Calculations on a sulfur substitutional on nitrogen (site 2 of 2) in WTaN (P31m) (1 out of 9) with HSEsol yield an electronic density of states near the Fermi level (within about 0.4 eV) of 0.373 states/eV per atom. Calculations on a neutral vacancy on the sulfur sublattice (site 4 of 5) in Sn3Hf2S10 (P-3m1) (vs. pure elements, 45 atoms/cell) with r2SCAN+D3(BJ) yield an E_f of 1.99 eV. Calculations on the (100) surface of NiAsS (Pca21) (8.4 Å film) with SevenNet-0 (machine-learned potential) yield a surface energy of 0.30 J m-2. With LDA, we obtain for an indium substitutional on magnesium in YLaMg4 (F-43m) (1 out of 32) (remark: doubtful: it includes the strain energy of another functional's geometry) a substitution energy of -0.90 eV. With r2SCAN+D3(BJ), we obtain for Ta substituting for Sc (8-fold site) in Sc4AgZnGa2 (R-3m) (1 in 16) an electronic density of states near the Fermi level (within about 0.4 eV) of 0.634 states/eV per atom. Calculations on a sulfur substitutional on oxygen (next to 1 Co) in CoTiSr4O8 (Cmmm) (1 out of 16) with r2SCAN yield a total magnetic moment per cell of 2 μB and a maximum spin magnetic moment on a single atom of 0.824 μB. Calculations on a neutral Cr vacancy (site 3 of 3) in TlCr5S8 (C2/m) (28-atom cell) with r2SCAN+rVV10 (remark: not the ground state) yield a total magnetic moment per cell of 24 μB and a maximum spin magnetic moment on a single atom of 2.839 μB. With PET-OMat-S (machine-learned potential), we obtain for a silver substitutional on platinum in PtTiBa (P4/nmm) (1 out of 8) (remark: doubtful: it relaxed to a cell whose proportions differ from the given one's by over 8%) a substitution energy of 2.42 eV.